At the r2SCAN with HSE06 band edges level, interstitial O in Li2ScIO6 (R3) shows an emission width at 300 K (electron capture at charge +1) of 0.77 eV.

At the DFT-r2SCAN level, B2 SmCd shows an energy of formation of -0.38 eV per atom.

At the r2SCAN + SOC level, rhombohedral CuNi6S8 (R-3) shows a magnetic anisotropy constant of 0.045 MJ/m³ and a magnetic anisotropy energy of 0.011 meV per magnetic atom.

According to DFT-r2SCAN, tetragonal SrY (P4/nmm) has a net moment of 0.13 μB per atom.

At the DFT-r2SCAN level, Mg2Pd (Fd-3m) shows a lowest plasmon of 8.65 eV.

According to DFT-r2SCAN, the 197Au nuclear gamma resonance (NGR) spectrum of hexagonal La6AuSn2 (P-62m) has a quadrupole splitting (Au) of 0.61 mm/s, a field gradient Vzz (Au) of 5.71 ×10²¹ V/m² and a field gradient's asymmetry (Au) of 0.00.

According to DFT-r2SCAN, tetragonal Sr2GaNbO6 (I4/m) (calculated at 300 K) has a lattice thermal conductivity (a) of 3.1 W/(m K), a lattice thermal conductivity (b) of 3.1 W/(m K) and a lattice thermal conductivity (c) of 3.9 W/(m K).

At the DFT-r2SCAN level, Ca2Cu4Ga3Ge (P-4m2) shows an elastic constant (C44) of 20.5 GPa.

According to DFT-r2SCAN, monoclinic Cu3Au2Zn2 (C2/m) has a field gradient Vzz (Au) of -15.0 ×10²¹ V/m², a field gradient's asymmetry (Au) of 0.50, a quadrupole coupling size (Au) of 198 MHz and a highest NQR line (Au) of 103 MHz.

According to DFT-r2SCAN, monoclinic Bi2TeO6 (P2_1/c) has an electron polaron mass of 3.0 m_e.

According to G0W0 from r2SCAN, InVO4 (Cmcm) (on the r2SCAN structure) has a calculated band gap of 5.18 eV.

At the DFT-HSE06 level, the N_Sn defect in trigonal BaGaSnH (P3m1) (remark: further charges may be stable) shows a transition level above valence band (+1/-1) of 0.53 eV and a transition level below conduction band (+1/-1) of 0.29 eV.

According to r2SCAN with HSE06's shift, amorphous Ge32Sb32Se36 (remark: a learned potential made the glass; this method failed a lab check: Tauc gap, between like materials) has a calculated Tauc gap of 0.548 eV.

According to DFT-r2SCAN, orthorhombic Y3CP (Cmcm) has an energy above hull of 53 meV/atom, a states at Fermi level of 0.46 per eV per atom and an unenhanced Sommerfeld coefficient of 5.45 mJ/(mol K²).

At the DFT-r2SCAN level, trigonal LiIrTeO6 (P-31c) shows a states at Fermi level with spin-orbit coupling of 0.18 per eV per atom.

At the r2SCAN with HSE06 band edges level, Co on Li's site in Li3BO3 (P21/c) (site 4e at 0.01 0.23 0.48) shows a transition level above valence band (+2/+1) of 0.80 eV.